We ran r2SCAN on r2SCAN+rVV10 geometries on a free-standing rock-salt (Fm-3m) ZnO(110) slab with 7 cation layers (bare) (remark: not checked against measurements) and found that its energy of the crystal that it was cut from relative to the bulk wurtzite (P63mc) phase is 203.3 meV per cation.